Simulation summary

* Ca6ZrSe8 (Fm-3m, no. 225): PBEsol formation energy -1.90 eV per atom
* V6Mo3W (Amm2, no. 38): r2SCAN formation energy -0.10 eV per atom
* BaAu4ZnIn (I-4m2, no. 119): LDA formation energy -0.42 eV per atom
* MgSiO3 (Pm-3m): LDA formation energy -2.84 eV per atom [experiment: MgSiO3 (enstatite (α1), Pbca): formation enthalpy = -1550 kJ/mol (298 K)]
* CdAg6Al (P-6m2, no. 187): r2SCAN+D3(BJ) (remark: doubtful: it includes the strain energy of another functional's geometry) formation energy -0.03 eV per atom
* BeZnS2 (P3m1, no. 156): r2SCAN formation energy -1.05 eV per atom
* Ti2MoZn3 (P4/mmm, no. 123): rev-vdW-DF2 (remark: doubtful: it includes the strain energy of another functional's geometry) formation energy -0.09 eV per atom
* SiGe (P63/mmc): HSE06 (remark: doubtful: it includes the strain energy of another functional's geometry) formation energy 0.46 eV per atom
* Al4PAsSb2 (Pmm2, no. 25): PBEsol formation energy -0.27 eV per atom
* Mn8CN (Fm-3m, no. 225): r2SCAN formation energy -0.06 eV per atom
* LiKO (R3m, no. 160): MACE-MPA-0 (machine-learned potential) formation energy -1.39 eV per atom
* Ca8CdPd3 (P422, no. 89): HSE06 formation energy -0.47 eV per atom